- cobalt telluride (CoTe) in R3m, rhombohedral: r²SCAN E_form 0.03 eV/atom [expt.: CoTe (NiAs type, P63/mmc): formation enthalpy -37.6 kJ/mol (298 K)]